Calculated properties

monoclinic As<sub>4</sub>GaIn<sub>4</sub>P [Cm], antimony substituting for arsenic (site 4 of 4), 12.5% Sb
functional: SG4
remark: doubtful: the k-points may have missed a band edge, or a crossing of bands
calculated gap between filled and empty levels: 0.110 eV

orthorhombic InN<sub>4</sub>Sc<sub>3</sub> [Cmmm], carbon substituting for nitrogen (site 3 of 4), 1 in 16
functional: DD-PBE0
calculated gap between filled and empty levels: 0.000 eV